Calculated properties

[DFT-r2SCAN] grain-boundary diffusion of Bi along the Σ11 (113)[1-10] symmetric tilt boundary of fcc Rh (remark: this method missed its lab check): solute segregation energy from the preferred site in bulk rhodium (negative for binding) = -0.51 eV